DFT results

r2SCAN meta-GGA run on Sr4ZrN4 (space group P-1, No. 2) finished: ε(0) = 16.2
r2SCAN+U and HSE06 run on BaCo2(PO4)2 (space group P21/c, No. 14) finished: ε(0) = 8.1
r2SCAN and HSE06 run on CsPdAlF6 (space group Pnma, No. 62) finished: ε(0) = 6.8
r2SCAN meta-GGA run on YWN3 (space group P21/m, No. 11) finished: ε(0) = 19.1